{"compound": "Li2HfZnIn2", "space_group": "I4mm", "method": "PET-OMAD-S (machine-learned potential)", "formation energy per atom [eV per atom]": -0.24}
{"compound": "ScSeCl", "space_group": "F-43m", "method": "PBEsol", "formation energy per atom [eV per atom]": -1.63}
{"compound": "Ti5Ir4Al", "space_group": "P4/mmm", "method": "SCAN+rVV10", "remark": "doubtful: it includes the strain energy of another functional's geometry", "formation energy per atom [eV per atom]": -0.88}
{"compound": "BaCuZnSn", "space_group": "R3m", "method": "HSE06", "formation energy per atom [eV per atom]": -0.29}
{"compound": "BeGeSb2", "space_group": "I-42d", "method": "PET-OMat-S (machine-learned potential)", "formation energy per atom [eV per atom]": 0.04}
{"compound": "ordered PtSe1.5S0.5", "space_group": "P2/m", "method": "rVV10", "formation energy per atom [eV per atom]": -0.37}
{"compound": "Na2HgGeSe4", "space_group": "I-42m", "method": "optB88-vdW", "remark": "doubtful: it includes the strain energy of another functional's geometry", "formation energy per atom [eV per atom]": -0.60}
{"compound": "Sc3Zr3Ru3CuPt2", "space_group": "Imm2", "method": "PBEsol", "formation energy per atom [eV per atom]": -0.70}
{"compound": "Ag3SeF", "space_group": "R3", "method": "r2SCAN", "formation energy per atom [eV per atom]": -0.53}
{"compound": "AgCl3", "space_group": "R-3m", "method": "vdW-DF-cx", "remark": "doubtful: it relaxed to a cell whose proportions differ from the given one's by over 8%", "formation energy per atom [eV per atom]": -0.51}
{"compound": "YAuSTe", "space_group": "R-3m", "method": "r2SCAN+D3(BJ)", "formation energy per atom [eV per atom]": -1.29}
{"compound": "chalcopyrite ZnGeP2", "space_group": "I-42d", "method": "GAM", "formation energy per atom [eV per atom]": -0.12, "experiment": "formation enthalpy -96.7 kJ/mol"}